First-principles data

formula & symmetry & case & functional & remark & lattice thermal conductivity (a) [W/(m K)] & lattice thermal conductivity (b) [W/(m K)] & lattice thermal conductivity (c) [W/(m K)] \\
\hline
Ge2SbSe3 & P21/m & at 300 K & r²SCAN+rVV10 & metallic, and in good metals electrons carry most of the heat; the lattice part leaves out scattering by electrons, so may be too high & 0.74 & 3.8 & 0.69 \\
Mg2MnAsO6 & P1 & at 300 K & r²SCAN+U & - & 14 & 13 & 14 \\